{"formula": "F-terminated bixbyite In2O3(111) (fluorinated, 3.4 bridging F nm⁻²) with an additional 2.3 HF nm⁻² adsorbed", "case": "removal of one surface atom as InF3(g), in-plane supercell area: 1.78 nm2", "xc": "rev-vdW-DF2//r2SCAN+rVV10", "remark": "not checked against measurements; a rebuilt layer, which a real surface needn't reach; an upper bound", "lowest removal energy found among the sites, with any ligands supplied by the surface [eV]": 4.00}
{"formula": "initially unpassivated platinum (110) surface with chlorine adsorbed to an areal density of 13.8 atoms/nm²", "case": "removal of one surface atom as PtCl2(g), in-plane supercell area: 0.87 nm2", "xc": "r2SCAN+rVV10", "remark": "not checked against measurements; a rebuilt layer, which a real surface needn't reach; an upper bound; its electronic state is in doubt", "lowest removal energy found among the sites, with any ligands supplied by the surface [eV]": 3.79}
{"formula": "rearranged amorphous SiO2 with free OH groups after adsorption of 4.1 HF/nm²", "case": "removal of one surface atom as SiF4(g), in-plane supercell area: 1.45 nm2", "xc": "HSE06//r2SCAN+rVV10", "remark": "not checked against measurements; a rebuilt layer, which a real surface needn't reach; an upper bound; one patch of a glass that a learned potential made", "lowest removal energy found among the sites, with any ligands supplied by the surface [eV]": 7.55}
{"formula": "rearranged, initially bare m-HfO2(001) slab with O replaced at an areal density of 2.8 nm⁻² by 2 F per O", "case": "removal of one surface atom as HfF4(g), in-plane supercell area: 1.05 nm2", "xc": "HSE06//r2SCAN+rVV10", "remark": "not checked against measurements; an upper bound", "lowest removal energy found among the sites, with any ligands supplied by the surface [eV]": 5.67}